Simulation summary

| Crystal | Symmetry | System | Theory | Calculated band gap [eV] |
|---|---|---|---|---|
| Nb5Cr(010) | Cmmm, #65 | 20.0 Å slab | DFT (r2SCAN) | 0.0 |